Calculated properties

Cu6GaBi in P-6m2 (-0.5% biaxial strain in the (0001) plane) was studied in AM05, where its D(E) averaged from about 0.2 eV below to about 0.2 eV above EF equals 0.306 states/eV per atom.

B2 AlCo was studied in SevenNet-0 (machine-learned potential), where its cell volume per atom equals 11.6 Å³ per atom.

InGa2Al3As2P4 in P1 was studied in GGA-PBEsol, where its cell volume per atom equals 21.8 Å³ per atom.

Within GGA-PBE, Ga4Ni3Pt in R3, no. 146 (+1% biaxial strain in the (0001) plane) is found to have a cell volume per atom of 13.6 Å³ per atom.